* InGaZnO4 with an amorphous structure, O atom (bonded to 2 In and 2 Zn; 2.94 Å from the defect) at an O vacancy (charge 0; the missing O was bonded to 1 In, 1 Ga and 1 Zn; nearest metals In at 1.8 Å, Zn at 1.9 Å, Ga at 2.3 Å, In at 2.9 Å and In at 3.5 Å): r²SCAN (remark: such values missed their lab check; a learned potential made the glass) quadrupole coupling C_Q of ¹⁷O -2.68 MHz, field-gradient asymmetry η 0.85